Calculated properties

Within r2SCAN meta-GGA, a (100)-oriented surface of Ni7Zn3 intermetallic (C2/m) (12.4 Å film) is found to have a density of states within about 0.2 eV of the Fermi level of 0.763 states/eV per atom, a spin polarisation near the Fermi level of -51.34 % and a largest spin moment on one atom of 0.703 μB. PdNi5 intermetallic (P-62m) was studied in SevenNet-0 (machine-learned potential), where its formation energy equals 0.04 eV/atom. Within HISS+SOC, a (100)-oriented surface of ZrTiZnGa intermetallic (I-4m2) (8.3 Å film) (remark: doubtful: it includes the strain energy of another functional's geometry) is found to have a surface energy of 1.84 J/m2. Within HSE06 hybrid DFT, BaMnRhP2 (barium manganese rhodium phosphide) (I-4m2) is found to have a density of states within about 0.4 eV of the Fermi level of 0.370 states/eV per atom. Within HISS, a (110)-oriented surface of VMo4Ir5 intermetallic (P4/mmm) (7.7 Å film) is found to have a work function of 4.81 eV. Within AM05, KAlSeS (C2) is found to have a median energy of the optical transitions of 6.614 eV. FeCu8 (I4/mmm) was studied in r2SCAN+rVV10 (remark: not the ground state), where its net magnetic moment equals 0.34 μB/atom. the foordite SnNb2O6(001) surface (11.1 Å film) was studied in DFT (PBEsol), where its surface energy equals 0.74 J/m2. Within DFT-LDA, a (100)-oriented surface of Au4InSi (gold indium silicide) (P-1) (4.5 Å film) is found to have a work function of 4.74 eV. Sc2AuAg3 intermetallic (P4mm) was studied in optB88-vdW, where its density of states within about 0.4 eV of the Fermi level equals 0.419 states/eV per atom. Within PET-OMat-S (machine-learned potential), Zn substituting for Al in YAg8Al4 (C2/m) (1 in 8) is found to have a substitution energy of 0.17 eV. Within PET-OMat-S (machine-learned potential), a neutral Co vacancy (next to 4 Co and 4 Fe) in FeCo2 (P4/mmm) (24-atom cell, Co-rich) is found to have a formation energy of 1.25 eV. The (110) surface of MnCo5 (P4/mmm) (5.2 Å film) was studied in DFT (PBEsol), where its work function equals 4.76 eV. Ti8Nb8Mo15Pb intermetallic (Immm) was studied in DFT (PBEsol), where its density of states within about 0.4 eV of the Fermi level equals 1.030 states/eV per atom. Within r2SCAN meta-GGA, a substitutional Fe impurity at the Pt site (next to 12 Pt) in MgPt7 intermetallic (Fm-3m) (14.3% Fe) is found to have a density of states within about 0.4 eV of the Fermi level of 0.706 states/eV per atom, a spin polarisation near the Fermi level of -1.71 %, a net spin moment of the cell of 4.835 μB and a largest spin moment on one atom of 3.603 μB. Hg4ZnSe4Te (Imm2) was studied in Stillinger-Weber (force field), where its volume equals 28.1 Å³/atom.